[SevenNet-l3i5 (machine-learned potential)] trigonal ordered Zr₀.₅Ti₀.₅As (P-3m1): elastic constant C44 = 83.40 GPa, Poisson's ratio (Hill average) = 0.311, longitudinal speed of sound in a polycrystal = 5.196 km/s, transverse speed of sound in a polycrystal = 2.719 km/s, elastic Debye temperature = 339.0 K
[SevenNet-l3i5 (machine-learned potential)] rhombohedral ordered Mg₀.₄Cd₀.₆S₀.₆Te₀.₄ (R3m): elastic constant C44 = 13.83 GPa, Poisson's ratio (Hill average) = 0.340, longitudinal speed of sound in a polycrystal = 3.884 km/s, transverse speed of sound in a polycrystal = 1.911 km/s, elastic Debye temperature = 208.1 K
[SevenNet-0 (machine-learned potential)] tetragonal Mg₄Sc₅Ni (P4/mmm) (remark: doubtful: it relaxed to a cell whose proportions differ from the given one's by over 8%): elastic constant C44 = 22.31 GPa, Poisson's ratio (Hill average) = 0.404, longitudinal speed of sound in a polycrystal = 4.902 km/s, transverse speed of sound in a polycrystal = 1.967 km/s, elastic Debye temperature = 237.3 K
[MACE-MPA-0+D3(BJ) (machine-learned potential)] trigonal In₂Ga₄P₃Sb₃ (P3m1): elastic constant C44 = 21.80 GPa, Poisson's ratio (Hill average) = 0.320, Vickers hardness (empirical estimate) = 3.590 GPa
[r²SCAN] AuAsO4 (I-4): elastic constant C44 = 30.76 GPa, Poisson's ratio (Hill average) = 0.242, longitudinal speed of sound in a polycrystal = 3.927 km/s, transverse speed of sound in a polycrystal = 2.291 km/s, elastic Debye temperature = 316.7 K
[MACE-MPA-0 (machine-learned potential)] trigonal KNaPH (P3m1): elastic constant C44 = 5.36 GPa, Poisson's ratio (Hill average) = 0.302, longitudinal speed of sound in a polycrystal = 4.350 km/s, transverse speed of sound in a polycrystal = 2.317 km/s, elastic Debye temperature = 271.3 K
[PET-OMat-S (machine-learned potential)] Pt5Al (P4/mmm): elastic constant C44 = 78.94 GPa, Poisson's ratio (Hill average) = 0.365, longitudinal speed of sound in a polycrystal = 4.112 km/s, transverse speed of sound in a polycrystal = 1.895 km/s, elastic Debye temperature = 256.4 K
[r²SCAN] tetragonal AgIn₅Se₈ (P-42m): elastic constant C44 = 17.34 GPa, Poisson's ratio (Hill average) = 0.289, longitudinal speed of sound in a polycrystal = 3.025 km/s, transverse speed of sound in a polycrystal = 1.648 km/s, elastic Debye temperature = 177.9 K